| compound | functional | remark | enthalpy change of the reaction at 298 K [kJ mol⁻¹] |
|---|---|---|---|
| vapor-phase oxidative addition (OA) step Ru(CO)4 + Si2H6 → Ru(SiH3)2(CO)4 | PBE0-D3(BJ)//ωB97X-D3(BJ) | the same calculation in ωB97M-V missed its lab check on transition metals' reaction enthalpies | -179.2 |